First-principles data

DFT-HSE06 gives H_i near the SiO2/Si0.75Ge0.25(001) interface, Si0.75Ge0.25 strained to Si (0.6 Å deep in the amorphous SiO2 measured from interface #1, number of Si bonds 1 for charge +1 e and 1 for charge -1 e) (remark: one site in one model; includes a wider rearrangement of the stack; its rebonding leaves an atom further out short of a bond; this method missed its lab check) a transition level above valence band of Si0.75Ge0.25 (+1/0) of 0.64 eV, a transition level below conduction band of Si0.75Ge0.25 (+1/0) of 0.27 eV, a transition level above valence band of amorphous SiO2 (+1/0) of 4.42 eV and a transition level below conduction band of amorphous SiO2 (+1/0) of 3.05 eV. TASK predicts that Zn on Si's site near the interface of pseudomorphic Si0.75Ge0.25 on Si(001) (2.0 Å from the interface 1 plane, in Si0.75Ge0.25, coordinated to 4 Si) (remark: one site in one model; the same calculation in HSE06 missed its lab check) has a transition level above valence band of Si0.75Ge0.25 (-1/-2) of 0.27 eV. TASK gives H_i near the HfO2/SiO2/Si0.75Ge0.25(001) interface (Si0.75Ge0.25 strained to Si) (0.0 Å into the Si0.75Ge0.25 from interface 1, the upper (001) face of Si0.75Ge0.25 against SiO2, bonded to 1 Ge + 1 Si at charge +1, bonded to 1 Si at charge -1) (remark: one site in one model; the same calculation in HSE06 missed its lab check) a transition level above valence band of Si0.75Ge0.25 (+1/0) of 0.34 eV and a transition level above valence band of Si0.75Ge0.25 (0/-1) of 0.41 eV.